{"formula": "Th2Ta2O9", "sg": "C2221", "xc": "HSE06", "calculated band gap [eV]": 5.0}
{"formula": "ZnPtRhHf", "sg": "I-4m2", "xc": "r²SCAN", "states at Fermi level with spin-orbit coupling [per eV per atom]": 0.26, "cohesive energy with spin-orbit coupling [eV/atom]": 5.41}
{"formula": "Sn3Pd3Mg", "sg": "R-3", "xc": "r²SCAN", "interband ε2 (3 eV)": 10, "interband ε2 (5 eV)": 7.9}
{"formula": "W2AgErO8", "sg": "C2/m", "xc": "r²SCAN", "hydrostatic bulk modulus [GPa]": 121}
{"formula": "Zr4CaS8", "sg": "C2/m", "xc": "r²SCAN", "reflectance (450 nm) [%]": 35, "reflectance (550 nm) [%]": 25, "reflectance (633 nm) [%]": 18, "reflectance (650 nm) [%]": 17}
{"formula": "Ac2CeTl3Se6", "sg": "C2/m", "xc": "r²SCAN+rVV10", "electron density of states mass [m_e]": 10, "effective density of conduction states at 300 K [per cm³]": 8.2e+20, "distance to the next conduction band of its spin [eV]": 0.00, "distance to the conduction bottom of the other spin [eV]": 0.39, "hole density of states mass [m_e]": 20, "effective density of valence states at 300 K [per cm³]": 2.2e+21}
{"formula": "C12H14Cl2N2Sn", "sg": "P21/c", "xc": "r²SCAN+rVV10", "hole mass (at 21° from [10−1]) [m_e]": 6.8, "hole mass (along b) [m_e]": 7.9, "hole mass (at 8° from [101]) [m_e]": 9.2}
{"formula": "In4PdMg", "sg": "Cmcm", "xc": "r²SCAN", "width of hyperbolic range [eV]": 0.00, "mean interband ε2 from 800 to 2500 nm": 70}
{"formula": "AgCuZnSnTe4", "sg": "I-4", "xc": "r²SCAN+rVV10", "states at Fermi level with spin-orbit coupling [per eV per atom]": 0.03}
{"formula": "BiCdCaSrAs", "sg": "Cmc21", "xc": "r²SCAN+rVV10", "quadrupole coupling size (Ca) [MHz]": 1.36, "highest NQR line (Ca) [MHz]": 0.285, "field gradient Vzz (Cd) [×10²¹ V/m²]": 5.88, "field gradient's asymmetry (Cd)": 0.25, "field gradient Vzz (Bi) [×10²¹ V/m²]": -38.2, "field gradient's asymmetry (Bi)": 0.27}
{"formula": "Ga3In8", "sg": "C2/m", "xc": "r²SCAN", "remark": "elastically unstable", "elastic constant (C46) [GPa]": -2.7}
{"formula": "C14H13NO7", "sg": "P21", "xc": "r²SCAN+rVV10", "energy above hull [meV/atom]": 348, "cohesive energy [eV/atom]": 4.95, "density [g/cm³]": 1.56}
{"formula": "Al2Au7Ag", "sg": "I4/mmm", "xc": "r²SCAN", "shear modulus [GPa]": 20.8, "Young's modulus [GPa]": 59.2, "Poisson ratio": 0.42, "density [g/cm³]": 14.2, "hydrostatic bulk modulus [GPa]": 125, "universal anisotropy index": 1.5}
{"formula": "Mo2V3Nb", "sg": "P4/mmm", "xc": "r²SCAN", "width of hyperbolic range [eV]": 0.00, "mean interband ε2 from 800 to 2500 nm": 46}
{"formula": "Er5Si3C", "sg": "P63/mcm", "xc": "r²SCAN", "mean Bader charge (Er) [e]": 1.55, "mean Bader charge (Si) [e]": -1.91, "mean Bader charge (C) [e]": -2.03}
{"formula": "Nb4TaSb4", "sg": "I4/m", "xc": "r²SCAN", "colour CIELAB (L*)": 75, "colour CIELAB (a*)": 0.00, "colour CIELAB (b*)": 4, "colour CIELAB (C*)": 4}
{"formula": "SnAlPt2Ba", "sg": "P21/m", "xc": "r²SCAN", "width of hyperbolic range [eV]": 0.00, "mean interband ε2 from 800 to 2500 nm": 37}
{"formula": "Co5La2Si4", "sg": "Fmmm", "xc": "r²SCAN", "states at the Fermi level [per eV per atom]": 0.48}
{"formula": "FeI3Br4", "sg": "Imm2", "xc": "r²SCAN+U+rVV10", "distance to the next valence band of its spin [eV]": 0.04}
{"formula": "MnNa4O4", "sg": "P-1", "xc": "r²SCAN+U", "nearest neighbours (Mn–O) [Å]": 1.77, "nearest neighbours (Na–O) [Å]": 2.28}
{"formula": "NiNa2S2", "sg": "Cmc21", "xc": "r²SCAN", "nearest neighbours (Ni–S) [Å]": 2.22, "nearest neighbours (Na–S) [Å]": 2.80}
{"formula": "Al6Cu6Hf", "sg": "Immm", "xc": "r²SCAN", "elastic constant (C44) [GPa]": 73.8, "elastic constant (C55) [GPa]": 90.7, "elastic constant (C66) [GPa]": 80.9}
{"formula": "FrSbO3", "sg": "R-3", "xc": "r²SCAN+rVV10", "energy above hull [meV/atom]": 0.0, "density [g/cm³]": 6.07, "formation energy with spin-orbit coupling [eV/atom]": -1.723}
{"formula": "InNb4Te8", "sg": "Imm2", "xc": "r²SCAN+rVV10", "mean Bader charge (In) [e]": 0.77, "mean Bader charge (Nb) [e]": 1.15, "mean Bader charge (Te) [e]": -0.67}